Calculated properties

MgCd₂S₂Se (Imm2), at a pressure of 2 GPa by PBEsol => volume 24 Å³/atom
MgAl2GeN4 (I-42m) by N12 => calculated smallest direct gap 3.582 eV
Sr₂CuAl (R3m) by HISS (remark: doubtful) => mean Fermi velocity 4.008 10⁵ m/s
PbSi₄C₅ (I4̄) by HLE17 => hole mass (harmonic mean over directions) 1.117 m_e
Mg₃HgS₃Te (Pmm2) by PBEsol => volume 25 Å³/atom
AlS (Fmm2) by HSE06+D3 => calculated smallest direct gap 3.378 eV
Zr2VFe3 (R-3m), at 16 GPa by PBEsol => density of states within about 0.2 eV of the Fermi level 0.941 states/eV per atom, spin polarisation near the Fermi level -19.79 %, largest spin moment on one atom 0.586 μB
InWN3 (P21/m) by PBEsol => hole mass (harmonic mean over directions) 1.860 m_e, shear modulus (Hill average) 38.29 GPa, Young's modulus (Hill average) 101.0 GPa, Poisson's ratio (Hill average) 0.319, longitudinal speed of sound in a polycrystal 4.405 km/s
PdSbAs (Pmn2₁) by HSE06 => energy of formation -0.4 eV/atom
NaLiCdI₄ (P2/m) by r2SCAN (remark: doubtful) => hole mass (harmonic mean over directions) 0.992 m_e
BaSrAg₂Se₃ (Cm) by HSE06 => calculated band gap 1.8 eV
La₃YO (Pm3̄m), at a pressure of 0.5 GPa by LDA (remark: without LO-TO splitting) => top optical phonon 320 cm-1